At the r2SCAN+rVV10 level, WCd11As24 (space group #21) shows an average volume per atom of 24.5 Å^3/atom.